Compound & Symmetry & Functional & Remark & Result \\
\hline
trigonal RbK2Nb3O9 & #156 & LDA & doubtful: it includes the strain energy of another functional's geometry & formation enthalpy -2.90 eV/atom \\
tetragonal RbNaMg$_{2}$P$_{2}$ & P4mm, No. 99 & r2SCAN & - & volume 25.2 Å³/atom \\
orthorhombic HfZr$_{2}$Pt$_{3}$In$_{3}$ & Amm2, No. 38 & PBEsol & - & bulk modulus B$_{0}$ 156 GPa \\
tetragonal GaAl$_{6}$Sb$_{7}$ & I$\bar{4}$m2, No. 119 & r2SCAN & - & formation enthalpy -0.26 eV/atom \\